Calculated properties

amorphous HfO2 with 6.7 F per nm², surface Hf atom (bonded to 7 O, and to F of the adsorbate; 4.5 Å below the adsorbate-free surface's top heavy atom) beside reacted F2 (split into 2 × F (on Hf)), coverage 0.84 per nm² / HSE06 ΔSCF on r2SCAN+rVV10 geometries (remark: its lab check passed, but had no case like this; one small patch, and a learned potential made the glass; the surface is metastable, as it has a lower form; its calibration, in a metal, may not carry over; other products may be lower; less sure for a transition metal in a compound) / Hf 4f7/2 core ionization energy (relative to the vacuum level of the surface with no adsorbate, calibrated using one experimental peak): 22.07 eV